Calculated properties

TASK predicts that a Pb substitutional on Al (site 1 of 2) in ordered In<sub>0.6</sub>Al<sub>0.4</sub>P (Cm, monoclinic) (substituted fraction x = 1/6) (remark: doubtful) has a net spin moment of the cell of 0.125 μB and a largest spin moment on one atom of 0.014 μB.